hybrid DFT (HSE06) run on PtSn₂S₃Se₃ in Cm, No. 8, P = 3 GPa finished: theoretical electronic band gap = 1.12 eV
hybrid DFT (HSE06) run on RuPb2 in I4/mcm finished: min. optical phonon freq. at Γ (imag. as negative) = 61.29 cm⁻¹